{"formula": "chlorine (Cl)", "sg": "Cmce", "xc": "r²SCAN+D3(BJ)", "remark": "doubtful", "hole mass (harmonic mean over directions) [m_e]": 3.915}
{"formula": "CoNi2", "sg": "P-3m1", "xc": "DFT (PBEsol)", "orbital moment of the most magnetic element [μB]": 0.070}
{"formula": "TeAsI", "sg": "C2/m", "xc": "evGW0@r²SCAN", "calculated band gap [eV]": 1.13}
{"formula": "carbonyl sulfide (COS)", "sg": "R3m", "case": "under 8 GPa pressure", "xc": "HSE06+D3", "calculated band gap [eV]": 5.11}
{"formula": "ordered MgAs0.5P3.5", "sg": "P1", "xc": "HSE06 hybrid DFT", "calculated smallest direct gap [eV]": 1.253}
{"formula": "Ru4RhNi", "sg": "P3m1", "xc": "PET-OMat-S (machine-learned potential)", "elastic constant C44 [GPa]": 111.1, "Poisson's ratio (Hill average)": 0.284, "longitudinal speed of sound in a polycrystal [km/s]": 6.197, "transverse speed of sound in a polycrystal [km/s]": 3.403, "elastic Debye temperature [K]": 475.3}
{"formula": "orthorhombic copper cadmium germanium sulfide", "case": "-0.8% [001] uniaxial strain", "xc": "r2SCAN meta-GGA", "hole mass (harmonic mean over directions) [m_e]": 0.482, "energy relative to the unstrained cell [meV/atom]": 0.529, "uniaxial stress, positive in tension [GPa]": -0.953}
{"formula": "ordered Cs0.75Na0.25Te", "sg": "Immm", "case": "+1.6% [001] uniaxial strain", "xc": "HSE06 hybrid DFT", "lattice constant a [Å]": 5.827, "lattice constant b [Å]": 6.574, "lattice constant c [Å]": 20.93, "density [g/cm³]": 3.862, "mean distance to the nearest neighbour [Å]": 3.263, "shortest distance from Cs to its first shell of neighbours [Å]": 3.898}